α-cristobalite GeO2, Ga_Ge, with 25% gallium / GGA-PBEsol (remark: doubtful) / change in volume per atom 2.119 %
(11-20)-oriented ordered Ga0.4Al0.6As0.2Sb0.8 surface (R3m), film thickness 8.6 Å / GGA-PBEsol / electron affinity 4.2 eV
ordered Ba0.25Sr0.75 (Fm-3m) / GGA-PBE / density of states within about 0.4 eV of the Fermi level 1.449 states/eV per atom
2H-SnS2 (P-3m1), sheet, 1 layer / HSE06@PBE / electron affinity 4.9 eV [measured: SnS2 (P-3m1): electron affinity 4.16 eV (single crystal, 300 K, slight surface contamination, possible band bending, XPS and IPES)]
full-Heusler TaFe2Al (Fm-3m), Co substituting for Fe, 1 in 16 / GGA-PBEsol / substitution energy 0.2 eV
Ca12N4AsP3 (Pm) / GGA-PBE / volume 21 Å³/atom
(100)-oriented Cu2AlN2I surface (I-4m2), film thickness 3.8 Å / GGA-PBE / work function 5.2 eV
InP / GLLB-SC / electron effective mass 0.08 m_e [measured: electron mass 0.077 m_e (conductivity)]
SnGe2Se2Te (P3m1) / GGA-PBE / lattice constant a 4.147 Å / lattice constant c 10.71 Å
Pt2NiPdSi4 (Pm) / PET-OMat-S (machine-learned potential) / shear modulus (Hill average) 63.93 GPa / Young's modulus (Hill average) 169.5 GPa / highest zone-centre vibration of the computed cell 413.3 cm⁻¹ / energy of mixing from PtNiSi2 and PtPdSi2 in the Pm structure 4.116 meV/atom
Hf4Al2CN (P-3m1), neutral Al vacancy, 32-atom cell, from the pure elements / PET-OMAD-S (machine-learned potential) / formation energy 2.5 eV
AlB2-type HfB2 (P6/mmm), N substituting for B, 1 in 16 / GGA-PBEsol / density of states within about 0.4 eV of the Fermi level 0.197 states/eV per atom
CoNi2Si6 (P-3m1) / r2SCAN meta-GGA (remark: doubtful: it includes the strain energy of another functional's geometry) / formation energy -0.4 eV/atom
(11-20)-oriented InAlNSb surface (P3m1), film thickness 5.8 Å / GGA-PBEsol / mean distance to the nearest neighbour 2.099 Å / distance between the film's outermost nuclei 4.958 Å / shortest distance between two atoms 1.799 Å
IrNiSi2 (Pmc2_1) / PET-OMat-S (machine-learned potential) / formation energy -0.6 eV/atom
ordered K2.5Na0.5SbO4 (P2) / MACE-MPA-0+D3(BJ) (machine-learned potential) / bulk modulus 57 GPa